DFT results

Task: estimate the r²SCAN+rVV10//rev-vdW-DF2 result for the reaction MoCpN* → MoN* + (Cp)* on Mo(111) (remark: this method puts whole depositions too far uphill).
Answer: reaction energy for separately adsorbed reactants and products 0.46 eV

Task: estimate the rev-vdW-DF2 result for the reaction Si(CH3)2(OC(CF3)(CHC(CF3)(O)))* → Si(CH3)(OC(CF3)(CHC(CF3)(O)))* + CH3* on Ir(111) (remark: not checked against measurements).
Answer: reaction energy for separately adsorbed reactants and products -0.43 eV